Calculated properties

Compound  Space group  Theory  Remark  Longitudinal wave speed cL in a polycrystal [km/s]  Transverse sound velocity vt of the polycrystalline aggregate [km/s]  Debye temperature derived from elastic moduli [K]
Sc6Si2GeSe3  C2/m  DFT (PBEsol)  -  5.643  3.148  385.3
Mg₃GeO  Pm3̄m  SOGGA  -  6.768  4.151  555.5
Fe₂GaC  C2/m  DFT (PBEsol)  not the ground state; doubtful: it relaxed to a cell whose proportions differ from the given one's by over 8%  5.967  2.734  421.7
Li2PdCu9  P-3m1  DFT (r2SCAN)  -  4.798  2.341  343.0
Ta4Cu3AgAl4  P2/m  DFT (PBEsol)  -  5.502  3.176  429.3
Eu2Ag2Al  Immm  DFT (r2SCAN)  -  3.288  1.720  195.1
Hf₄V₃MoGa₄  I4̄2m  DFT (PBEsol)  -  4.775  2.401  314.9
CdY₂Ag  Fm3̄m  PET-OMAD-S (machine-learned potential)  -  3.669  1.786  207.1
MgCd₃Rh₄Ge₂  Cm  DFT (PBEsol)  -  4.527  2.236  290.2
YSc3Pt4Sb4  P-43m  DFT (PBEsol)  -  4.556  2.463  294.2
Y₃PbC  Pm3̄m  PET-OMAD-S (machine-learned potential)  -  4.813  2.996  346.1
InAl₂GaAsSb₃  Pm  PET-MAD-S 1.6 (machine-learned potential)  -  4.249  2.354  254.4
Be₂Al₂Si₂P₅N  P1  DFT (PBEsol)  -  8.420  4.877  642.4
BaSrRh₂Co₂As₄  C222  DFT (PBEsol)  -  4.335  2.330  289.6
SrMg₂Zn₂  C2/m  DFT (PBEsol)  -  3.899  1.996  229.6
CaPdRuSiGe  C222₁  rev-vdW-DF2  -  5.390  3.056  387.1